Calculated properties

We ran DFT (r2SCAN) on an O atom (bonded to 1 Ga and 2 Zn; 3.61 Å from the defect) at an O vacancy (charge 0; the missing O was bonded to 1 In and 2 Ga; nearest metals Ga at 1.5 Å, In at 1.7 Å, Ga at 2.5 Å, Zn at 3.3 Å and In at 3.4 Å) in underdense amorphous InGaZnO4 of density 5.53 g/cm³ (remark: not checked against measurements; a learned potential made the glass; with the core hole its sign may differ) and found that its initial-state O 1s binding energy relative to the average for oxygen in the defect-free film is -0.41 eV and its initial-state ΔBE(O 1s) vs. the same atom without the defect is -0.23 eV.